HSE run on Hf1 O4 V2 (I41/amd) finished: calculated E_gap = 3.17 eV
r²SCAN run on cubic WO3, +2.4% biaxial strain in the (111) plane finished: calculated E_gap = 0.86 eV [experiment: WO3 (P21/c): band gap = 2.6 eV (n-type)]
GGA-PBEsol run on Li2PbSnCl6 (R3) finished: calculated E_gap = 3.44 eV
r²SCAN run on Nb2 Si2 Zr1 (P4/mbm) finished: calculated E_gap = 0.00 eV
MN15-L run on As1 Cl4 F1 Fr2 O1 (I4mm), -2.4% uniaxial strain along [001], other dimensions held finished: calculated E_gap = 2.51 eV
HISS run on Bi1 Ga1 O3 (Cm), at 9 GPa finished: calculated E_gap = 3.61 eV
HSE run on Ge4 S2 Se5 Te1 (P3m1) finished: calculated E_gap = 0.00 eV
HSE run on Ga1 Hf1 Pt2 (P63/mmc), +1.5% biaxial strain in the (11-20) plane finished: calculated E_gap = 0.00 eV
HSE12s+SOC run on Ag1 Ba1 C2 (P4/mmm) finished: calculated E_gap = 0.00 eV
r²SCAN run on Ga1 P4 Sb3 (Pm) finished: calculated E_gap = 0.00 eV
HSE run on Li6 Po2 Te1 (Immm) finished: calculated E_gap = 2.87 eV
DFT-LDA run on C1 Ge5 Sn2 (Cmm2) finished: calculated E_gap = 0.00 eV
MS-B86bl run on Ag1 Ti2 Zr1 (P4/mmm) finished: calculated E_gap = 0.00 eV
HSE run on Bi1 Pt1 S1 (P213) finished: calculated E_gap = 0.00 eV
HSE run on Ga1 Ni4 Ti1 (F-43m), on the lattice of ZrNi4Ga finished: calculated E_gap = 0.00 eV
DD-r2SCANH+SOC run on PbZn5S4Te2 (Cm) finished: calculated E_gap = 2.24 eV
HSE run on Be1 Ge2 Mg1 P4 (I-4), +1% biaxial strain in the (110) plane finished: calculated E_gap = 1.85 eV
HSE run on Bi2 Fe1 (Pnnm) (remark: doubtful: the cell isn't fully relaxed) finished: calculated E_gap = 0.00 eV
HISS run on Ga1 In1 P1 Sb1 (P3m1) finished: calculated E_gap = 0.94 eV
HSE run on Ba2AuBi (Fm-3m) finished: calculated E_gap = 0.77 eV
HSE run on N2 Si1 Zn1 (R-3m) finished: calculated E_gap = 3.71 eV
HSE run on B6 Sc1 V2 (P6/mmm) finished: calculated E_gap = 0.00 eV
HISS run on Hf1 Ir2 Sc1 (C2/m) finished: calculated E_gap = 0.00 eV
HSE06+D3 run on ScSeF (C2/m), +2.25% biaxial strain in the (001) plane, other dimensions held finished: calculated E_gap = 2.78 eV